Simulation summary

* unsupported 8-cation-layer ZrO2 (112) slab cleaved from the tetragonal P42/nmc phase, lattice allowed to relax in the film plane, areas evaluated as cut, nothing adsorbed, axes of the 3.6 × 3.6 × 5.2 Å cell: HSE06 on r²SCAN+rVV10 geometries (remark: not checked against measurements; the film left that phase as it relaxed, and what it became depends on the search) surface excess energy per unit area relative to the parent crystal, averaged over both sides 1.140 J/m2, energy above the bulk monoclinic (P21/c) polymorph 424.3 meV per cation, absolute vacuum-level difference between the two surfaces 0.00 eV
* free-standing (101) slab of polar orthorhombic (Pca21) Hf0.5Zr0.5O2 with 6 cation layers, P_s along c, interleaved Hf and Zr atomic layers, nothing adsorbed: one-shot HSE06 on r²SCAN+rVV10 orbitals and geometries (remark: not checked against measurements; includes the effect of the field from its faces' net charge) surface excess energy per unit area relative to the parent crystal, averaged over both sides 1.706 J/m2, energy above the bulk monoclinic (P21/c) polymorph 719.4 meV per cation
* free-standing (001) slab of polar orthorhombic (Pca21) HfO2 with 6 cation layers, polar direction c, per 26 Å² cell the positive surface gains 2 F⁻ and the negative has 2 O exchanged for 2 F, face signs follow the as-cut polarization: r²SCAN on r²SCAN+rVV10 geometries (remark: not checked against measurements; the film left that phase as it relaxed, and what it became depends on the search) surface excess energy per unit area, averaged over the top and bottom surfaces and referenced to the crystal and free HF and H2O at 0 K -0.225 J/m2, energy measured from bulk monoclinic (P21/c) and reservoirs of free HF and H2O at 0 K 0.2 meV per cation, E_vac(P+ face) − E_vac(P− face) 0.00 eV